DFT results

Crystal & System & Theory & Remark & Impurity segregation energy from substitutional solution in bulk copper, energetically most favourable site (negative if bound) [eV] \\
\hline
zinc solute at the Σ7 CSL symmetric tilt boundary (321)[$\bar{1}$11] in fcc copper & solute concentration at the boundary of 1 atom/0.96 nm² & r2SCAN meta-GGA & this method missed its lab check & -0.13 \\